First-principles data

A periodically ordered alloy containing 1 As_Si per 32 Si lattice sites in Si (space group Fd-3m) (charge-neutral Si₃₁As cell with I-43m symmetry, sheared on the (111) plane in the [11-2] direction, remaining stresses relaxed to zero) was studied in DFT (r2SCAN), where its true shear stress at a shear strain of 42% equals 9.02 GPa and its true shear stress at a shear strain of 45.5% equals 8.58 GPa.
A periodically ordered alloy containing 1 Sc_Ga per 2 Ga lattice sites in GaN (space group P6₃mc) (wurtzite, charge-neutral GaScN₂ cell, space group P3m1, Sc occupying entire (0001) planes, (10-10)[-12-10] shear with all other stress components relaxed) was studied in DFT (r2SCAN), where its true shear stress at a shear strain of 21% equals 8.10 GPa and its true shear stress at a shear strain of 24.5% equals 7.18 GPa.
AlN (space group P63mc) (wurtzite structure, in shear on (0001) along [1-100], other stresses relaxed) was studied in DFT (r2SCAN), where its true shear stress at a shear strain of 1.4% equals 1.74 GPa, its true shear stress at a shear strain of 3.5% equals 4.31 GPa, its true shear stress at a shear strain of 7% equals 8.40 GPa, its true shear stress at a shear strain of 10.5% equals 12.1 GPa, its true shear stress at a shear strain of 14% equals 15.3 GPa and its true shear stress at a shear strain of 17.5% equals 17.9 GPa.
Within RPBE, LiNbO₃ (space group R3c) (LiNbO₃-type crystal, [0-111] shear loading on (01-12), cell otherwise free to relax) is found to have a true shear stress at a shear strain of 1.4% of 0.89 GPa, a true shear stress at a shear strain of 3.5% of 2.20 GPa, a true shear stress at a shear strain of 7% of 4.17 GPa, a true shear stress at a shear strain of 8.8% of 4.95 GPa, a true shear stress at a shear strain of 10.5% of 5.34 GPa and a true shear stress at a shear strain of 10.9% of 5.27 GPa.
Within DFT (r2SCAN), GaAs (space group F-43m) (in shear on (111) along [11-2], other stresses relaxed) is found to have a true shear stress at a shear strain of 21% of 5.50 GPa, a true shear stress at a shear strain of 24.5% of 5.94 GPa, a true shear stress at a shear strain of 28% of 6.18 GPa, a true shear stress at a shear strain of 31.5% of 6.32 GPa, a true shear stress at a shear strain of 35% of 6.37 GPa and a true shear stress at a shear strain of 38.5% of 6.34 GPa.
Au (space group Fm-3m) (pure shear stress on the (111) plane in the [11-2] direction) was studied in DFT (PBEsol) (remark: so low a stress is rough, and there may be a later peak), where its true shear stress at a shear strain of 14% equals 0.68 GPa and its true shear stress at a shear strain of 17.5% equals 0.57 GPa.
Ge (space group Fd-3m) (pure shear stress on the (110) plane in the [1-10] direction) was studied in DFT (r2SCAN), where its true shear stress at a shear strain of 1.4% equals 0.56 GPa, its true shear stress at a shear strain of 3.5% equals 1.42 GPa, its true shear stress at a shear strain of 7% equals 2.81 GPa, its true shear stress at a shear strain of 10.5% equals 4.07 GPa, its true shear stress at a shear strain of 14% equals 5.15 GPa and its true shear stress at a shear strain of 17.5% equals 5.96 GPa.
Within DFT (PBEsol), TiN (space group Fm-3m) (relaxed (110)[1-10] shear, constant hydrostatic P = 8 GPa, stress and strain measured from the pressurized state) (remark: past the first instability in r2SCAN) is found to have a true shear stress at a shear strain of 14% of 33.6 GPa, a true shear stress at a shear strain of 17.5% of 36.7 GPa, a true shear stress at a shear strain of 21% of 37.7 GPa, a true shear stress at a shear strain of 24.5% of 37.1 GPa and a true shear stress at a shear strain of 28% of 35.6 GPa.
ZrN (space group Fm-3m) (pure shear stress on the (111) plane in the [11-2] direction) was studied in DFT (PBEsol) (remark: past the first instability in r2SCAN), where its true shear stress at a shear strain of 28% equals 39.6 GPa, its true shear stress at a shear strain of 31.5% equals 41.4 GPa, its true shear stress at a shear strain of 35% equals 42.9 GPa, its true shear stress at a shear strain of 38.5% equals 43.6 GPa, its true shear stress at a shear strain of 42% equals 44.0 GPa and its true shear stress at a shear strain of 45.5% equals 44.2 GPa.
TaN (space group P-6m2) (WC-type crystal, [-12-10] shear loading on (10-10), cell otherwise free to relax) was studied in DFT (r2SCAN), where its true shear stress at a shear strain of 21% equals 41.6 GPa, its true shear stress at a shear strain of 24.5% equals 44.3 GPa, its true shear stress at a shear strain of 28% equals 45.2 GPa and its true shear stress at a shear strain of 31.5% equals 43.8 GPa.
Within DFT (r2SCAN), C (space group Fd-3m) (pure shear stress on the (001) plane in the [100] direction) (remark: past the first instability in r2SCAN) is found to have a true shear stress at a shear strain of 31.5% of 133.5 GPa, a true shear stress at a shear strain of 35% of 134.4 GPa, a true shear stress at a shear strain of 38.5% of 132.1 GPa and a true shear stress at a shear strain of 42% of 119.6 GPa.
Within DFT (PBEsol), Nb (space group Im-3m) (pure shear stress on the (001) plane in the [100] direction) is found to have a true shear stress at a shear strain of 1.4% of 0.25 GPa, a true shear stress at a shear strain of 3.5% of 0.46 GPa, a true shear stress at a shear strain of 4.4% of 0.48 GPa, a true shear stress at a shear strain of 5.2% of 0.54 GPa, a true shear stress at a shear strain of 7% of 1.00 GPa and a true shear stress at a shear strain of 10.5% of 2.61 GPa.
Within RPBE, LiTaO₃ (space group R3c) (LiNbO₃-type crystal, [1-100] shear loading on (11-20), cell otherwise free to relax) (remark: past the first instability in r2SCAN) is found to have a true shear stress at a shear strain of 17.5% of 4.23 GPa.
SiO₂ (space group P3₁21) (trigonal α-quartz lattice, (01-11)[-12-1-3] shear loading, other strains unconstrained) was studied in RPBE (remark: the indices depend on the axes' setting, which may be turned 180° about c from the usual one), where its true shear stress at a shear strain of 1.4% equals 0.50 GPa, its true shear stress at a shear strain of 3.5% equals 1.25 GPa, its true shear stress at a shear strain of 7% equals 2.44 GPa, its true shear stress at a shear strain of 10.5% equals 3.64 GPa, its true shear stress at a shear strain of 14% equals 4.90 GPa and its true shear stress at a shear strain of 17.5% equals 6.17 GPa.
Ta (space group Im-3m) (pure shear stress on the (112) plane in the [11-1] direction) was studied in DFT (PBEsol), where its true shear stress at a shear strain of 1.4% equals 0.88 GPa, its true shear stress at a shear strain of 3.5% equals 2.18 GPa, its true shear stress at a shear strain of 7% equals 4.20 GPa, its true shear stress at a shear strain of 8.8% equals 4.79 GPa, its true shear stress at a shear strain of 9.6% equals 4.91 GPa and its true shear stress at a shear strain of 10.5% equals 4.98 GPa.
Cu (space group Fm-3m) (shear plane (111), shear direction [11-2], isotropic tension held at 2 GPa, remaining stresses relaxed, with the hydrostatically expanded crystal as the stress and strain reference) was studied in DFT (PBEsol), where its true shear stress at a shear strain of 15.8% equals 2.37 GPa and its true shear stress at a shear strain of 17.5% equals 2.26 GPa.